First-principles data

Li4HfS4 (space group No. 12) by DFT-r2SCAN → electron density of states mass 2.2 m_e, effective density of conduction states at 300 K 8.3e+19 per cm³, distance to the next conduction band 1.57 eV, hole mass 0.68 m_e, hole density of states mass 1.1 m_e, effective density of valence states at 300 K 2.9e+19 per cm³
K2Bi2SnSe6 (space group P-31m) by r2SCAN+rVV10 → electron density of states mass 1.7 m_e, effective density of conduction states at 300 K 5.7e+19 per cm³, distance to the next conduction band 1.49 eV, hole mass 0.70 m_e, hole density of states mass 4.7 m_e, effective density of valence states at 300 K 2.5e+20 per cm³
perovskite SrUO3 by r2SCAN+U → electron density of states mass 1.5 m_e, effective density of conduction states at 300 K 4.7e+19 per cm³, distance to the next conduction band of its spin 0.02 eV, distance to the conduction bottom of the other spin 0.96 eV, hole mass 3.3 m_e, hole density of states mass 1.9 m_e
CsLiNpBr5 (space group P-1) by r2SCAN+rVV10 → electron density of states mass 16 m_e, effective density of conduction states at 300 K 1.5e+21 per cm³, distance to the next conduction band of its spin 0.05 eV, distance to the conduction bottom of the other spin 0.79 eV, hole mass 27 m_e, hole density of states mass 6.7 m_e